{"formula": "Cu5Si3", "sg": "P-3", "xc": "r²SCAN", "magnetization M [μB/atom]": 0.00}
{"formula": "La2ZrO5", "sg": "C2/m", "xc": "r²SCAN", "magnetization M [μB/atom]": 0.00}